Simulation summary

| Compound | Symmetry | Case | lab value | Method | Remark | Result |
|---|---|---|---|---|---|---|
| RbW2O6 | Fm-3m | biaxial ε∥ = +3%, (001) plane | - | PBEsol | - | V/N 13.7 Å3/atom |
| TaMoC2 | P4/mmm | - | - | PBEsol | - | bulk modulus K 351 GPa |
| Ga3Al3NSb5 | P3m1 | - | - | HSEsol | - | calculated E_gap 0.00 eV |
| TiSnS4 | P-3m1 | biaxial ε∥ = +1.6%, (0001) plane | - | GW (G0W0 from PBE) | - | calculated min. direct gap 1.454 eV |
| LiSrNiF6 | P-31c | - | - | PBE+U | - | total magnetic moment per atom 0.33 μB/atom |
| cubic BaZrO3 | Pm-3m | +0.8% axial strain in the [111] direction | unstrained BaZrO3 (Pm-3m): static permittivity = 43 (ceramic, at 1 MHz) | LDA | - | static k value 56.2 |
| VFeNiSi | I-4m2 | at 16 GPa | - | PBEsol | - | density of states within about 0.4 eV of the Fermi energy 1.161 states/eV per atom; maximum local spin moment 0.000 μB |
| ScAlZrO5 | Amm2 | at 6 GPa | - | PBEsol | doubtful | orientationally averaged effective hole mass (harmonic average) 1.554 m_0 |